Simulation summary

## the reaction Si2Cl6* → 2 SiCl3* on Ni/Si-terminated NiSi(111) precovered with 1.9 (EtCp) per nm², 1.54 nm² cell
RPBE//rev-vdW-DF2 results
remark: a lower path, on which other bonds change too, may exist; no saddle, and the path may rise further
energy of the proposed path's top relative to the gas-phase reactant: 2.52 eV